{"formula": "W2Ru3Cu3", "sg": "Amm2", "xc": "LDA", "average DOS within approximately ±0.2 eV of the Fermi level [states/eV per atom]": 0.665}
{"formula": "TaSn3S5Se3", "sg": "Pm", "case": "on the lattice of VSn3S5Se3", "xc": "HSE", "average DOS within approximately ±0.4 eV of the Fermi level [states/eV per atom]": 0.139}
{"formula": "Cs₂KInCl₆", "sg": "R3̄", "xc": "GGA-PBEsol", "remark": "doubtful: the cell is unstable against strain in DFT", "C11 [GPa]": 20.93, "C12 [GPa]": 20.87, "C13 [GPa]": 13.76, "C33 [GPa]": 23.09, "C44 [GPa]": -0.57}
{"formula": "Sr2RuZnO6", "sg": "I4/m", "xc": "GGA-PBEsol", "net spin moment [μB per atom]": 0.2}
{"formula": "Na2SrSbF", "sg": "P4/mmm", "case": "on the lattice of Na2SrBiF", "xc": "evGW0@r2SCAN", "computed energy band gap [eV]": 2.1}
{"formula": "Mg₄SnGeO₈", "sg": "F4̄3m", "xc": "rigid-ion Morse (force field)", "G_VRH [GPa]": 62.03, "isotropic Young's modulus in the Voigt–Reuss–Hill (VRH) scheme [GPa]": 163.8, "C11 [GPa]": 204.6, "C12 [GPa]": 126.0, "C44 [GPa]": 84.28, "Poisson's ratio (Voigt–Reuss–Hill average)": 0.321}
{"formula": "MgCd₂O₃", "sg": "Cc", "xc": "GGA-PBEsol", "cell volume per atom [Å³/atom]": 15}
{"formula": "Zn₅Se₂Te₃", "sg": "R3m", "xc": "Stillinger-Weber (force field)", "bulk modulus B [GPa]": 70}
{"formula": "HgTl2PbBr4", "sg": "C2/m", "xc": "evGW0@r2SCAN", "computed energy band gap [eV]": 3.1}
{"formula": "TiTa4", "sg": "R-3m", "case": "-3.6% biaxial strain in the (0001) plane, other dimensions held", "xc": "EAM (force field)", "remark": "without LO-TO splitting", "ω_max(Γ) [cm-1]": 265}
{"formula": "PdAu₂Sn₄", "sg": "R3̄m", "case": "+1% uniaxial strain along [0001]", "xc": "GGA-PBEsol", "lowest q = 0 optical phonon frequency ν_opt (minus sign if imaginary) [cm-1]": 28.82}
{"formula": "PdZn₃", "sg": "I4/mmm", "xc": "HSE", "cell volume per atom [Å³/atom]": 14}
{"formula": "Cu3TaSSe3", "sg": "R3m", "xc": "GGA-PBEsol", "formation energy [eV/atom]": -0.5}
{"formula": "Y₂NiIn", "sg": "P4/mmm", "xc": "GGA-PBEsol", "mass density [g/cm^3]": 6.612, "⟨d_NN⟩ [angstrom]": 2.988, "lattice constant a [angstrom]": 3.385, "lattice parameter c [angstrom]": 7.700, "average In-site bond length (14 nearest neighbors) [angstrom]": 3.383}
{"formula": "GaInF₄", "sg": "C2/c", "xc": "HSE", "cell volume per atom [Å³/atom]": 15}
{"formula": "SnGe₂S₅Te", "sg": "P1", "xc": "SOGGA", "remark": "doubtful: the gap is so narrow that the bands may be inverted", "electron effective mass m* [m₀]": 0.37}
{"formula": "In₆NP₄As", "sg": "P3m1", "xc": "LC-ωPBE", "cell volume per atom [Å³/atom]": 23}
{"formula": "In2Ga2P3Sb", "sg": "Cmm2", "xc": "r²SCAN", "electron effective mass m* [m₀]": 0.07}
{"formula": "B₇NSb₆", "sg": "R3", "xc": "r2SCAN+D4", "remark": "doubtful: it includes the strain energy of another functional's geometry", "formation energy [eV/atom]": 0.4}
{"formula": "AgScZr₂", "sg": "Pmm2", "xc": "SevenNet-l3i5 (machine-learned potential)", "G_VRH [GPa]": 26.90, "isotropic Young's modulus in the Voigt–Reuss–Hill (VRH) scheme [GPa]": 71.87, "Poisson's ratio (Voigt–Reuss–Hill average)": 0.336, "isotropic aggregate V_P [km s⁻¹]": 4.106, "isotropic aggregate V_S [km s⁻¹]": 2.041, "Debye temperature from elastic constants [K]": 245.0}
{"formula": "ZrAs₂O₆F₂", "sg": "P3̄m1", "case": "at 8 GPa", "xc": "LDA", "lowest q = 0 optical phonon frequency ν_opt (minus sign if imaginary) [cm-1]": -71.45}
{"formula": "Ga₄In₂PSb₅", "sg": "P3m1", "case": "+2.4% biaxial strain in the (11-20) plane", "xc": "AM05", "computed energy band gap [eV]": 0.0}
{"formula": "SnTiSi₂O₇", "sg": "C2", "case": "on the lattice of SnZrSi2O7", "xc": "r²SCAN", "computed energy band gap [eV]": 1.8}
{"formula": "Ta₂NbN₃", "sg": "P6̄2c", "xc": "HSE", "average DOS within approximately ±0.4 eV of the Fermi level [states/eV per atom]": 0.082}
{"formula": "V2Ru", "sg": "I4/mmm", "xc": "revTPSS", "formation energy [eV/atom]": -0.3}
{"formula": "Y₃AlN", "sg": "Pm3̄m", "xc": "LAK", "average DOS within approximately ±0.2 eV of the Fermi level [states/eV per atom]": 0.401}
{"formula": "BaCaH₂O₂At₂", "sg": "Cm", "xc": "HSE", "mass density [g/cm^3]": 5.053, "⟨d_NN⟩ [angstrom]": 1.893, "lattice constant a [angstrom]": 12.77, "unit-cell parameter b [angstrom]": 4.418, "lattice parameter c [angstrom]": 7.830, "β angle of the conventional unit cell [degrees]": 110.1}
{"formula": "LuCoIrGe2", "sg": "I-4m2", "case": "+1.5% biaxial strain in the (001) plane, other dimensions held", "xc": "HSE", "computed energy band gap [eV]": 0.0}
{"formula": "Mg₂Hg₃Se₃Te₂", "sg": "R3m", "xc": "N12", "cell volume per atom [Å³/atom]": 30}
{"formula": "Ca2IrGaN", "sg": "P4/mmm", "xc": "HSE", "average DOS within approximately ±0.2 eV of the Fermi level [states/eV per atom]": 0.416, "G_VRH [GPa]": 44.80, "isotropic Young's modulus in the Voigt–Reuss–Hill (VRH) scheme [GPa]": 114.5, "C11 [GPa]": 132.2, "C12 [GPa]": 12.75, "C13 [GPa]": 51.63}
{"formula": "AlBP₂", "sg": "Pmn2₁", "case": "+2.4% uniaxial strain along [001], other dimensions held", "xc": "HSE", "computed lowest direct bandgap [eV]": 1.478}
{"formula": "HfZr₄S₃Se₇", "sg": "P3m1", "case": "+2% uniaxial strain along [11-20]", "xc": "r2SCAN+D3(BJ)", "remark": "without LO-TO splitting", "ω_max(Γ) [cm-1]": 319}